Compound & Symmetry & Case & Method & Surface energy [J m-2] \\
\hline
Cd2SSe & P3m1 & (11-20) surface, 8.4 Å film & PET-OMat-S (machine-learned potential) & 0.25 \\